## CuTaO3(10-10) surface in R-3c
r²SCAN+rVV10 results
specific surface energy: 1.00 J/m²

## Sr2BiVO6(221) surface in Cmc21
r2SCAN results
specific surface energy: 0.67 J/m²

## Ba2Ca3Si2N6 in C2/m, (001) surface
r2SCAN results
remark: may be polar
specific surface energy: 1.70 J/m²

## Sr3Sc4O9(02-27) surface in R3
r2SCAN results
specific surface energy: 1.19 J/m²